Calculated properties

r2SCAN+rVV10 run on a-Ti₀.₈₄Te₀.₁₆O₂ (remark: a learned potential made the glass) finished: density = 4.190 g/cm³, E-modulus = 101.279 GPa, avg. CN of cations = 5.345, average bond length = 1.938 Å, formation energy per atom = -2.933 eV/atom